Relaxed structures from a DFT study of As on Ga's site at the Ga core of the perfect 60° dislocation in GaAs (F-43m)

They can include metastable forms and reference structures, such as a clean host or a free molecule. Learned potentials proposed many of the starting structures, and made any amorphous part.

The defect in the dipole's cell (As289Ga287), relaxed in r2SCAN:
576
Lattice="18.9511 -19.7375 -0.8986 22.6495 19.7375 0.508 0 0 16.0337" pbc="T T T"
As 24.875 -0.431 -0.192
As 23.025 -3.706 0.015
Ga 18.335 -2.886 -0.001
Ga 25.334 -2.872 0.021
Ga 23.185 -6.17 0.141
As 16.099 -3.761 0.086
As 20.646 -16.858 0.203
Ga 23.025 -16.025 0.203
As 23.188 -13.558 0.234
As 25.606 -10.274 0.23
Ga 20.928 -9.452 0.222
As 20.877 -6.991 0.163
As 27.96 -6.919 0.204
Ga 16.264 -6.202 0.223
As 30.353 -3.445 0.174
Ga 16.124 -16.038 0.262
As 16.274 -13.585 0.325
Ga 25.552 -12.766 0.251
Ga 18.579 -12.742 0.264
As 18.623 -10.286 0.266
Ga 27.952 -9.44 0.27
Ga 30.305 -6.001 0.265
Ga 14.061 -9.493 0.387
As 14.008 -7.069 0.391
Ga 11.645 -3.022 0.416
As 11.139 -0.648 0.385
As 11.774 -10.307 0.516
Ga 32.896 -2.79 0.453
Ga 9.473 -6.371 0.622
As 33.594 -0.385 0.588
As 40.448 -0.44 0.639
Ga 35.982 0.429 0.642
As 7.159 -7.047 0.728
As 9.47 -3.989 0.745
As 36.461 2.861 0.83
Ga 5.168 -2.855 0.875
Ga 1.21 0.444 1.036
Ga 32.134 3.929 1.044
Ga 34.428 7.021 0.97
As 5.706 -0.439 1.069
Ga 8.133 0.328 1.066
As 8.819 2.742 1.137
As 32.109 6.326 1.084
Ga 29.808 10.284 1.171
Ga 11.354 3.447 1.266
As 11.312 5.999 1.25
Ga 13.648 6.919 1.328
Ga 27.538 7.102 1.263
As 13.654 9.44 1.273
As 27.51 9.516 1.265
Ga 16.001 10.261 1.344
As 16.066 12.746 1.337
Ga 25.326 13.595 1.344
As 29.897 3.081 1.437
As 18.401 6.149 1.413
As 25.304 6.184 1.375
Ga 20.706 6.981 1.416
As 20.665 9.443 1.38
Ga 22.968 10.283 1.359
As 23.023 12.74 1.38
Ga 18.425 13.548 1.387
As 18.631 16.011 1.436
As 25.5 16.046 1.417
As 14.446 -0.547 1.545
As 16.251 2.831 1.466
As 23.208 2.861 1.525
Ga 18.552 3.683 1.5
Ga 25.447 3.737 1.467
Ga 21.003 16.861 1.454
As 21.355 -0.446 1.747
Ga 16.675 0.383 1.67
Ga 23.606 0.42 1.737
As 28.367 -0.337 1.841
As 19.519 -3.721 2.025
Ga 21.794 -2.886 1.987
As 26.629 -3.624 2.069
Ga 14.933 -2.932 2.072
Ga 29.006 -2.776 2.13
Ga 19.539 -16.021 2.217
Ga 22.041 -12.731 2.239
As 22.096 -10.264 2.228
Ga 24.428 -9.446 2.224
As 17.419 -7.019 2.227
As 24.399 -6.965 2.161
Ga 19.697 -6.175 2.158
Ga 26.729 -6.119 2.186
As 17.205 -16.884 2.251
As 19.71 -13.563 2.26
Ga 15.175 -12.739 2.344
As 29.116 -10.32 2.294
Ga 17.479 -9.465 2.275
As 31.477 -6.892 2.303
As 15.195 -10.303 2.375
Ga 12.871 -6.266 2.412
Ga 33.86 -6.142 2.436
As 12.751 -3.854 2.399
Ga 10.637 -9.518 2.542
As 34.034 -3.665 2.47
Ga 36.468 -2.875 2.545
As 10.614 -7.121 2.599
As 37.021 -0.449 2.64
Ga 32.741 0.664 2.582
As 30.278 0.946 2.638
Ga 39.385 0.417 2.652
Ga 6.071 -6.205 2.757
Ga 8.461 -3.096 2.791
As 6.157 -3.774 2.854
Ga 35.461 3.769 2.864
As 35.532 6.195 2.948
As 2.272 -0.413 3.041
As 33.161 3.05 3.01
As 9.049 -0.729 3.093
Ga 4.65 0.436 3.073
As 5.203 2.864 3.104
Ga 7.651 3.619 3.136
Ga 30.976 7.129 3.105
As 7.758 6.111 3.161
Ga 10.137 6.888 3.234
As 30.961 9.529 3.153
As 12.666 2.702 3.309
Ga 28.698 4.035 3.333
As 28.67 6.415 3.274
Ga 12.486 10.314 3.257
Ga 26.385 10.316 3.294
As 26.42 12.75 3.332
Ga 13.146 0.231 3.427
Ga 14.986 3.632 3.427
As 14.876 6.119 3.357
As 21.878 6.159 3.426
Ga 17.203 6.962 3.403
Ga 24.155 7.011 3.382
As 17.177 9.438 3.361
As 24.106 9.459 3.358
Ga 19.506 10.26 3.384
As 19.57 12.726 3.393
Ga 21.898 13.564 3.394
Ga 24.431 16.893 3.438
As 19.762 2.855 3.53
As 26.594 2.9 3.469
Ga 22.034 3.702 3.513
As 22.097 16.022 3.453
As 17.9 -0.448 3.722
Ga 20.16 0.409 3.718
Ga 26.995 0.453 3.743
As 24.773 -0.439 3.781
As 23.014 -3.714 4.02
Ga 18.337 -2.882 4.008
Ga 25.316 -2.867 4.027
Ga 23.179 -6.174 4.149
As 16.102 -3.756 4.094
As 20.644 -16.86 4.215
Ga 23.024 -16.026 4.213
As 23.188 -13.558 4.243
As 25.607 -10.273 4.238
Ga 20.925 -9.455 4.229
As 20.873 -6.995 4.17
As 27.961 -6.914 4.215
Ga 16.269 -6.196 4.232
As 30.362 -3.433 4.2
Ga 16.122 -16.04 4.269
As 16.273 -13.587 4.333
Ga 25.552 -12.765 4.259
Ga 18.577 -12.743 4.271
As 18.621 -10.288 4.274
Ga 27.953 -9.437 4.278
Ga 30.306 -5.992 4.279
Ga 14.071 -9.478 4.395
As 14.014 -7.057 4.399
Ga 11.646 -3.02 4.425
As 11.138 -0.646 4.393
As 11.787 -10.28 4.522
Ga 32.915 -2.753 4.461
Ga 9.474 -6.369 4.632
As 33.578 -0.35 4.616
Ga 35.96 0.421 4.645
As 7.16 -7.044 4.738
As 40.43 -0.439 4.663
As 9.471 -3.987 4.753
As 36.466 2.851 4.84
Ga 5.17 -2.856 4.885
Ga 32.111 4.004 5.049
Ga 34.446 7.054 4.97
As 5.71 -0.44 5.079
Ga 8.136 0.328 5.076
Ga 1.2 0.441 5.053
As 8.821 2.742 5.146
As 32.131 6.388 5.076
Ga 29.809 10.287 5.184
As 29.824 3.336 5.313
Ga 11.356 3.447 5.275
As 11.313 5.999 5.259
Ga 13.649 6.919 5.337
Ga 27.53 7.124 5.314
As 13.656 9.441 5.283
As 27.506 9.534 5.298
Ga 30.222 0.982 5.405
Ga 25.432 3.744 5.449
As 18.402 6.148 5.422
As 25.3 6.192 5.387
Ga 20.707 6.981 5.424
As 20.666 9.442 5.39
Ga 16.001 10.265 5.356
Ga 22.97 10.282 5.37
As 23.025 12.738 5.39
As 16.064 12.752 5.353
Ga 18.424 13.552 5.399
Ga 25.327 13.594 5.354
As 25.502 16.045 5.427
As 16.251 2.831 5.476
As 23.199 2.862 5.538
Ga 18.552 3.683 5.51
As 18.622 16.016 5.454
Ga 20.996 16.862 5.467
As 14.447 -0.547 5.554
Ga 16.675 0.383 5.679
As 21.357 -0.443 5.768
As 28.247 -0.325 5.765
Ga 23.61 0.423 5.762
As 19.52 -3.72 6.034
Ga 21.795 -2.883 5.996
As 26.607 -3.644 6.07
Ga 14.934 -2.932 6.081
Ga 28.944 -2.727 6.104
Ga 19.532 -16.024 6.226
Ga 22.036 -12.734 6.247
As 22.091 -10.269 6.236
Ga 24.422 -9.452 6.232
As 17.42 -7.018 6.236
As 24.39 -6.975 6.168
Ga 19.698 -6.175 6.167
Ga 26.716 -6.127 6.193
As 17.196 -16.887 6.261
As 19.706 -13.565 6.268
As 29.116 -10.319 6.301
Ga 17.48 -9.465 6.283
As 31.476 -6.89 6.312
Ga 15.171 -12.739 6.35
As 15.195 -10.302 6.382
Ga 12.871 -6.265 6.421
Ga 33.853 -6.124 6.449
As 12.751 -3.853 6.408
As 34.012 -3.64 6.495
Ga 32.409 0.713 6.521
Ga 10.638 -9.518 6.551
As 10.614 -7.121 6.609
Ga 36.446 -2.868 6.561
As 36.963 -0.438 6.67
Ga 39.347 0.417 6.674
Ga 6.073 -6.204 6.769
Ga 8.463 -3.095 6.801
As 6.16 -3.774 6.864
Ga 35.427 3.77 6.852
As 35.528 6.197 6.947
As 33.14 3.034 6.973
As 9.053 -0.728 7.102
As 2.273 -0.416 7.05
Ga 4.651 0.435 7.082
As 5.203 2.863 7.113
Ga 7.652 3.619 7.145
Ga 30.984 7.125 7.115
As 7.757 6.111 7.169
Ga 10.137 6.888 7.242
As 30.962 9.526 7.165
As 12.667 2.702 7.318
Ga 28.706 3.989 7.332
As 28.686 6.383 7.309
Ga 12.486 10.317 7.265
Ga 26.38 10.329 7.318
As 26.42 12.759 7.349
Ga 13.149 0.231 7.437
Ga 14.988 3.632 7.437
As 14.877 6.119 7.366
As 21.875 6.16 7.438
Ga 17.205 6.961 7.412
Ga 24.152 7.01 7.394
As 17.179 9.439 7.37
As 24.107 9.459 7.371
Ga 19.507 10.26 7.393
As 19.571 12.725 7.402
Ga 21.9 13.563 7.404
Ga 24.433 16.888 7.448
As 19.761 2.854 7.542
As 26.572 2.936 7.473
Ga 22.031 3.705 7.524
As 22.098 16.02 7.462
As 17.896 -0.45 7.733
Ga 20.154 0.407 7.73
Ga 27.059 0.527 7.724
As 24.837 -0.418 7.797
As 23.018 -3.706 8.029
Ga 18.336 -2.884 8.016
Ga 25.322 -2.858 8.03
As 16.101 -3.759 8.103
As 20.641 -16.86 8.222
Ga 23.022 -16.026 8.221
As 25.604 -10.276 8.246
Ga 20.925 -9.454 8.238
As 20.875 -6.993 8.179
As 27.955 -6.92 8.219
Ga 16.267 -6.199 8.24
Ga 23.181 -6.17 8.156
As 30.324 -3.43 8.183
Ga 16.104 -16.042 8.272
As 16.267 -13.587 8.34
As 23.186 -13.559 8.251
Ga 25.551 -12.767 8.267
Ga 18.572 -12.744 8.279
As 18.62 -10.288 8.282
Ga 27.95 -9.44 8.285
Ga 30.293 -5.986 8.278
Ga 14.066 -9.485 8.402
As 14.011 -7.063 8.407
Ga 11.647 -3.021 8.434
As 11.141 -0.646 8.404
As 11.782 -10.295 8.529
Ga 32.851 -2.714 8.473
Ga 9.475 -6.369 8.641
As 33.372 -0.271 8.585
Ga 35.829 0.448 8.645
As 7.161 -7.046 8.749
As 40.427 -0.44 8.664
As 9.472 -3.987 8.763
As 36.436 2.861 8.837
Ga 5.171 -2.857 8.895
Ga 32.133 3.954 9.017
Ga 34.438 7.036 8.975
As 5.712 -0.441 9.088
Ga 8.137 0.327 9.084
Ga 1.198 0.443 9.057
As 32.127 6.346 9.081
As 8.821 2.741 9.155
As 29.889 3.138 9.246
Ga 29.811 10.285 9.195
Ga 11.356 3.447 9.283
As 11.312 5.999 9.267
Ga 13.648 6.92 9.345
Ga 27.537 7.121 9.324
As 13.655 9.442 9.29
As 27.509 9.53 9.312
As 18.403 6.147 9.433
As 25.303 6.196 9.4
Ga 20.708 6.98 9.437
As 20.667 9.441 9.401
Ga 15.999 10.268 9.362
Ga 22.97 10.281 9.382
As 23.026 12.737 9.401
As 16.063 12.756 9.357
Ga 18.423 13.554 9.406
Ga 25.329 13.591 9.373
As 25.503 16.042 9.439
As 16.252 2.83 9.487
As 23.199 2.861 9.548
Ga 18.554 3.682 9.521
Ga 25.427 3.75 9.469
As 18.62 16.017 9.458
Ga 20.994 16.861 9.473
As 14.448 -0.548 9.565
Ga 16.677 0.382 9.692
As 21.365 -0.443 9.773
As 28.263 -0.359 9.784
Ga 23.62 0.422 9.756
As 19.521 -3.72 10.043
Ga 21.796 -2.884 10.004
As 26.603 -3.657 10.077
Ga 14.934 -2.934 10.091
Ga 28.948 -2.771 10.125
Ga 30.243 0.91 10.1
Ga 19.525 -16.024 10.231
As 22.09 -10.27 10.244
Ga 24.42 -9.455 10.24
As 17.42 -7.017 10.244
As 24.387 -6.979 10.177
Ga 19.698 -6.174 10.176
Ga 26.714 -6.137 10.2
As 17.185 -16.886 10.264
As 19.702 -13.566 10.276
Ga 22.034 -12.736 10.255
As 29.116 -10.319 10.308
Ga 17.48 -9.463 10.292
As 31.473 -6.886 10.312
Ga 15.174 -12.735 10.36
As 15.196 -10.3 10.391
Ga 12.87 -6.27 10.43
Ga 33.85 -6.116 10.448
As 12.752 -3.857 10.417
As 34.007 -3.628 10.477
Ga 10.638 -9.526 10.558
As 10.613 -7.128 10.617
Ga 36.442 -2.859 10.56
As 36.933 -0.424 10.637
Ga 39.329 0.42 10.661
Ga 32.562 0.718 10.733
Ga 6.073 -6.209 10.779
Ga 8.461 -3.098 10.81
As 6.159 -3.778 10.874
Ga 35.452 3.781 10.87
As 33.163 3.073 10.995
As 35.533 6.204 10.959
As 9.05 -0.731 11.112
As 2.274 -0.412 11.053
Ga 4.652 0.437 11.088
As 5.203 2.864 11.12
Ga 30.994 7.107 11.115
Ga 7.652 3.619 11.152
As 7.757 6.111 11.177
Ga 10.137 6.888 11.249
As 30.964 9.51 11.171
As 12.665 2.701 11.326
Ga 28.755 3.922 11.263
As 28.71 6.325 11.293
Ga 12.484 10.319 11.27
Ga 26.39 10.308 11.339
Ga 13.145 0.229 11.445
Ga 14.985 3.631 11.445
As 14.875 6.118 11.374
As 21.88 6.157 11.45
Ga 17.202 6.961 11.419
Ga 24.157 7.01 11.407
As 17.177 9.438 11.375
As 24.108 9.458 11.384
Ga 19.504 10.261 11.4
As 19.57 12.725 11.407
As 26.423 12.744 11.365
Ga 21.898 13.563 11.411
As 26.596 2.915 11.471
Ga 22.038 3.701 11.538
As 22.098 16.021 11.467
Ga 24.431 16.894 11.453
As 19.766 2.853 11.554
As 17.907 -0.449 11.745
Ga 20.169 0.408 11.742
Ga 27.038 0.495 11.74
As 24.822 -0.437 11.807
As 23.017 -3.711 12.039
Ga 18.339 -2.884 12.026
Ga 25.323 -2.874 12.04
As 16.102 -3.758 12.112
As 20.639 -16.858 12.226
Ga 23.021 -16.026 12.227
Ga 20.925 -9.455 12.247
As 20.873 -6.994 12.188
As 27.957 -6.923 12.227
Ga 16.268 -6.199 12.249
Ga 23.18 -6.175 12.166
As 30.339 -3.439 12.2
Ga 16.113 -16.039 12.287
As 23.186 -13.559 12.258
Ga 25.551 -12.767 12.275
Ga 18.574 -12.744 12.289
As 18.62 -10.288 12.291
As 25.605 -10.276 12.254
Ga 27.951 -9.442 12.293
Ga 30.3 -5.996 12.288
As 16.269 -13.585 12.35
Ga 14.066 -9.486 12.412
As 14.011 -7.064 12.416
Ga 11.645 -3.026 12.442
As 11.139 -0.651 12.411
As 11.782 -10.296 12.54
Ga 32.883 -2.75 12.485
Ga 9.473 -6.377 12.649
As 40.424 -0.436 12.653
As 33.525 -0.331 12.681
Ga 35.926 0.438 12.679
As 7.16 -7.059 12.757
As 9.47 -3.993 12.771
Ga 5.17 -2.855 12.901
As 36.45 2.864 12.857
Ga 32.134 3.955 13.043
Ga 34.439 7.035 12.988
As 5.711 -0.439 13.094
Ga 8.136 0.329 13.092
Ga 1.196 0.444 13.056
As 32.127 6.345 13.097
As 8.821 2.742 13.162
As 29.9 3.098 13.243
Ga 29.812 10.27 13.201
Ga 11.355 3.448 13.291
As 11.312 6 13.275
Ga 27.574 7.04 13.336
As 13.654 9.442 13.296
As 27.526 9.471 13.323
As 18.4 6.147 13.439
As 25.313 6.184 13.409
Ga 13.648 6.92 13.352
Ga 20.704 6.98 13.442
As 20.663 9.441 13.406
Ga 15.999 10.267 13.366
Ga 22.966 10.282 13.389
As 23.024 12.738 13.407
As 16.062 12.755 13.355
Ga 18.422 13.555 13.409
Ga 25.324 13.601 13.373
As 25.501 16.049 13.443
As 16.249 2.829 13.493
Ga 18.55 3.682 13.528
Ga 25.455 3.742 13.471
As 18.622 16.019 13.454
Ga 20.995 16.864 13.476
As 14.444 -0.55 13.57
As 23.221 2.857 13.559
Ga 16.672 0.38 13.695
As 21.383 -0.441 13.792
As 28.281 -0.374 13.791
Ga 23.646 0.419 13.784
Ga 21.801 -2.883 14.016
As 19.524 -3.718 14.052
As 26.606 -3.663 14.089
Ga 14.932 -2.936 14.098
Ga 28.953 -2.786 14.138
Ga 30.293 0.857 14.051
Ga 19.535 -16.022 14.241
Ga 24.422 -9.455 14.249
As 24.389 -6.979 14.186
Ga 19.699 -6.173 14.185
Ga 26.716 -6.142 14.208
As 17.199 -16.884 14.275
As 19.707 -13.564 14.285
Ga 22.037 -12.735 14.264
As 22.091 -10.27 14.253
As 29.115 -10.32 14.318
Ga 17.481 -9.464 14.301
As 17.421 -7.017 14.253
As 31.477 -6.894 14.323
Ga 15.174 -12.736 14.371
As 15.195 -10.301 14.401
Ga 12.868 -6.273 14.438
As 12.749 -3.86 14.425
Ga 33.858 -6.14 14.457
As 34.029 -3.66 14.488
Ga 10.635 -9.533 14.569
As 10.611 -7.133 14.626
Ga 36.464 -2.874 14.57
As 37.008 -0.445 14.658
Ga 39.377 0.418 14.675
Ga 32.597 0.704 14.729
Ga 6.071 -6.206 14.781
Ga 8.461 -3.096 14.816
As 6.158 -3.775 14.879
Ga 35.449 3.78 14.887
As 33.157 3.063 15.02
As 35.531 6.202 14.973
As 9.049 -0.729 15.119
As 2.271 -0.411 15.056
Ga 4.649 0.438 15.094
As 5.202 2.865 15.127
Ga 30.994 7.098 15.131
Ga 7.651 3.619 15.161
As 7.757 6.111 15.186
As 30.96 9.501 15.184
As 12.665 2.701 15.334
Ga 28.796 3.805 15.32
As 28.739 6.242 15.337
Ga 10.136 6.888 15.259
Ga 12.486 10.314 15.28
Ga 26.383 10.32 15.315
As 14.874 6.119 15.382
Ga 17.202 6.962 15.426
Ga 24.152 7.005 15.41
As 17.176 9.439 15.382
As 24.107 9.456 15.385
Ga 19.503 10.261 15.407
As 19.569 12.727 15.413
As 26.419 12.753 15.357
Ga 21.897 13.565 15.417
Ga 13.146 0.231 15.452
As 26.597 2.905 15.497
Ga 14.985 3.632 15.452
Ga 22.038 3.702 15.539
As 21.875 6.158 15.451
As 22.097 16.023 15.472
Ga 24.431 16.895 15.461
As 19.765 2.854 15.556
As 17.895 -0.452 15.746
Ga 20.153 0.406 15.741
Ga 27.107 0.508 15.765
